Calculated properties

| Formula | Symmetry | Case | Theory | Result |
|---|---|---|---|---|
| monoclinic WP$_{2}$(010) surface | - | 7.9 Å film | SOGGA | density of states within about 0.2 eV of the Fermi level 0.536 states/eV per atom |
| LaRhNiSnAs | P4/nmm | (100) surface, 8.6 Å film | HSEsol | density of states within about 0.2 eV of the Fermi level 0.521 states/eV per atom |
| Zr$_{2}$AuAg | I4/mmm, no. 139 | - | mTASK | density of states within about 0.2 eV of the Fermi level 0.917 states/eV per atom; mean Fermi velocity 5.517 10⁵ m/s |
| Y$_{4}$ZnGa$_{3}$ | Imm2, no. 44 | - | HSE06 hybrid DFT | density of states within about 0.2 eV of the Fermi level 0.583 states/eV per atom |